DFT results

BaAu2In2 (Pnma), r2SCAN structure, axes b < a < c by DFT (PBEsol) => ρ₀λ product along a (constant mean free path approximation) 23.7 ×10⁻¹⁶ Ω m², ρλ along the b axis at constant λ 13.7 ×10⁻¹⁶ Ω m², ρλ along the c axis at constant λ 27.7 ×10⁻¹⁶ Ω m², ρλ product (constant mean free path, from the direction-averaged conductivity) 19.8 ×10⁻¹⁶ Ω m²
Li2PdAl (F-43m) by r²SCAN + SOC (remark: not checked against measurements) => ρ₀λ product (constant mean free path approximation) 8.29 ×10⁻¹⁶ Ω m²
Mg2Ir5GaB2 (P4/mbm), r2SCAN structure by r2SCAN meta-GGA => ρ₀λ product along a (constant mean free path approximation) 21.2 ×10⁻¹⁶ Ω m², ρλ along the c axis at constant λ 11.2 ×10⁻¹⁶ Ω m², ρλ product (constant mean free path, from the direction-averaged conductivity) 16.4 ×10⁻¹⁶ Ω m²
ScPdZn (Cmcm), r2SCAN structure, axes a < c < b by LAK => ρ₀λ product along a (constant mean free path approximation) 10.3 ×10⁻¹⁶ Ω m², ρλ along the b axis at constant λ 12.8 ×10⁻¹⁶ Ω m², ρλ along the c axis at constant λ 14.1 ×10⁻¹⁶ Ω m², ρλ product (constant mean free path, from the direction-averaged conductivity) 12.2 ×10⁻¹⁶ Ω m²
CsCu4S3 (P4/mmm), r2SCAN structure by HSE06 hybrid DFT => ρ₀λ product along a (constant mean free path approximation) 21.7 ×10⁻¹⁶ Ω m², ρλ along the c axis at constant λ 509 ×10⁻¹⁶ Ω m², ρλ product (constant mean free path, from the direction-averaged conductivity) 31.9 ×10⁻¹⁶ Ω m²
Li2PtSb (F-43m), r2SCAN structure by LAK => ρ₀λ product (constant mean free path approximation) 11.7 ×10⁻¹⁶ Ω m²
SnNbS2 (P63/mmc), r2SCAN structure by r2SCAN meta-GGA => ρ₀λ product along a (constant mean free path approximation) 17.5 ×10⁻¹⁶ Ω m², ρλ along the c axis at constant λ 71.8 ×10⁻¹⁶ Ω m², ρλ product (constant mean free path, from the direction-averaged conductivity) 23.4 ×10⁻¹⁶ Ω m²
V2AlC MAX phase by DFT (PBEsol) (remark: not checked against measurements) => ρ₀λ product along a (constant mean free path approximation) 9.30 ×10⁻¹⁶ Ω m², ρλ along the c axis at constant λ 29.6 ×10⁻¹⁶ Ω m², ρλ averaged over directions at constant λ 12.1 ×10⁻¹⁶ Ω m²
RhBi2 (P-1), r2SCAN structure, axes a < b < c by LAK (remark: without dispersion, so weakly bound layers or chains may lie too far apart) => ρλ product (constant mean free path, from the direction-averaged conductivity) 82.8 ×10⁻¹⁶ Ω m²
Ca (Im-3m) by HSE06 hybrid DFT (remark: not checked against measurements; the lattice has imaginary phonons at 295 K in one or more functionals) => ρ₀λ product (constant mean free path approximation) 10.4 ×10⁻¹⁶ Ω m²
Ni2Ge (P63/mmc), r2SCAN structure by r²SCAN + SOC (remark: the lattice has imaginary phonons at 295 K in one or more functionals) => ρ₀λ product along a (constant mean free path approximation) 7.54 ×10⁻¹⁶ Ω m², ρλ along the c axis at constant λ 11.4 ×10⁻¹⁶ Ω m², ρλ product (constant mean free path, from the direction-averaged conductivity) 8.50 ×10⁻¹⁶ Ω m²
Cs (Im-3m), r2SCAN structure by DFT (PBEsol) => ρ₀λ product (constant mean free path approximation) 31.3 ×10⁻¹⁶ Ω m²
Al (Fm-3m), r2SCAN structure by LAK => ρ₀λ product (constant mean free path approximation) 5.43 ×10⁻¹⁶ Ω m²
CaAuGa (Pnma), r2SCAN structure, axes b < a < c by r²SCAN + SOC => ρ₀λ product along a (constant mean free path approximation) 30.2 ×10⁻¹⁶ Ω m², ρλ along the b axis at constant λ 16.4 ×10⁻¹⁶ Ω m², ρλ along the c axis at constant λ 18.5 ×10⁻¹⁶ Ω m², ρλ product (constant mean free path, from the direction-averaged conductivity) 20.3 ×10⁻¹⁶ Ω m²
NbPdSi (Pnma), r2SCAN structure, axes b < a < c by DFT (PBEsol) => ρ₀λ product along a (constant mean free path approximation) 18.8 ×10⁻¹⁶ Ω m², ρλ along the b axis at constant λ 20.1 ×10⁻¹⁶ Ω m², ρλ along the c axis at constant λ 17.5 ×10⁻¹⁶ Ω m², ρλ product (constant mean free path, from the direction-averaged conductivity) 18.7 ×10⁻¹⁶ Ω m²
YAgSi (P-62m), r2SCAN structure by r2SCAN meta-GGA => ρ₀λ product along a (constant mean free path approximation) 149 ×10⁻¹⁶ Ω m², ρλ along the c axis at constant λ 59.6 ×10⁻¹⁶ Ω m², ρλ product (constant mean free path, from the direction-averaged conductivity) 99.4 ×10⁻¹⁶ Ω m²
epsilon-CoSi by RPBE (remark: not checked against measurements) => ρ₀λ product (constant mean free path approximation) 100 ×10⁻¹⁶ Ω m²
YZnSn2 (P4/nmm), r2SCAN structure by r²SCAN + SOC => ρ₀λ product along a (constant mean free path approximation) 14.1 ×10⁻¹⁶ Ω m², ρλ along the c axis at constant λ 23.8 ×10⁻¹⁶ Ω m², ρλ product (constant mean free path, from the direction-averaged conductivity) 16.4 ×10⁻¹⁶ Ω m²
NbAu2 (P6/mmm) by LAK (remark: not checked against measurements; the lattice has imaginary phonons at 295 K in one or more functionals) => ρ₀λ product along a (constant mean free path approximation) 29.8 ×10⁻¹⁶ Ω m², ρλ along the c axis at constant λ 9.54 ×10⁻¹⁶ Ω m², ρλ averaged over directions at constant λ 17.5 ×10⁻¹⁶ Ω m²
tetragonal W5Si3 by TASK (remark: not checked against measurements) => ρ₀λ product along a (constant mean free path approximation) 15.2 ×10⁻¹⁶ Ω m², ρλ along the c axis at constant λ 17.9 ×10⁻¹⁶ Ω m², ρλ averaged over directions at constant λ 16.0 ×10⁻¹⁶ Ω m²
LaPd2Si2 (I4/mmm) by RPBE (remark: not checked against measurements) => ρ₀λ product along a (constant mean free path approximation) 15.8 ×10⁻¹⁶ Ω m², ρλ along the c axis at constant λ 8.66 ×10⁻¹⁶ Ω m², ρλ averaged over directions at constant λ 12.4 ×10⁻¹⁶ Ω m²
LiPtAl2 (Fm-3m), r2SCAN structure by r²SCAN + SOC => ρ₀λ product (constant mean free path approximation) 11.7 ×10⁻¹⁶ Ω m²
filled skutterudite LaOs4As12, r2SCAN structure by LAK => ρ₀λ product (constant mean free path approximation) 32.8 ×10⁻¹⁶ Ω m²
CaPtSi (Pnma), r2SCAN structure, axes b < a < c by HSE06 hybrid DFT => ρ₀λ product along a (constant mean free path approximation) 21.7 ×10⁻¹⁶ Ω m², ρλ along the b axis at constant λ 12.5 ×10⁻¹⁶ Ω m², ρλ along the c axis at constant λ 16.4 ×10⁻¹⁶ Ω m², ρλ product (constant mean free path, from the direction-averaged conductivity) 16.0 ×10⁻¹⁶ Ω m²